{"formula": "Ac3Bi2", "sg": "R-3m", "xc": "optB86b-vdW", "cell volume per atom [Å³ per atom]": 43.3}
{"formula": "Li6InN3", "sg": "P63/m", "xc": "DFT (r2SCAN)", "cell volume per atom [Å³ per atom]": 11.4}